DFT results

When CdSb2O6 (P-31m, No. 162) is calculated with r²SCAN, the density ρ is 6.49 g cm⁻³, the E_hull (compound itself excluded from the hull) is -47 meV/atom and the cohesive energy (E_coh) is 4.12 eV per atom. We ran HSE06 fit to orders on TiFeBiSrO6 (Pc, No. 7) (transition: Néel) and found that its mean-field T_N from exchange constants fitted to magnetic orderings in HSE06 is 544 K, its θCW (HSE06, fit to magnetic configurations) is -585 K, its HSE06 spin-wave bandwidth from exchange constants fitted to magnetic orderings is 56 meV and its spin-wave speed c from a spin model fitted to HSE06 energies of magnetic orderings is 23.6 km s⁻¹. When AlMnHf (Imma, No. 74) is calculated with r²SCAN, the magnetization M is 0.00 Bohr magnetons per atom. We ran r²SCAN on Ta3WMo (C2/m) and found that its K0 is 236 GPa.